[SevenNet-0 (machine-learned potential)] CoIr7Ge8 in R3: volume per atom = 15.6 Å^3/atom